Calculations on PF₃ adsorbed on O-precovered Ru(0001) with 7.5 O atoms per nm² (1.59 nm² cell) with r2SCAN+rVV10//rev-vdW-DF2 (remark: the same calculation in rev-vdW-DF2 missed its lab check on clean surfaces; the clean surface's cell may differ in width) yield an adsorption energy penalty vs. the clean surface (positive = weaker binding) of 0.21 eV. With RPBE//rev-vdW-DF2, we obtain for MoO2Cl adsorbed on Mo(110) precovered with 16.9 Si per nm² (1.12 nm² cell) (remark: the same calculation in rev-vdW-DF2 missed its lab check on clean surfaces; an adsorbed state may be short-lived) an adsorption energy penalty vs. the clean surface (positive = weaker binding) of 1.37 eV.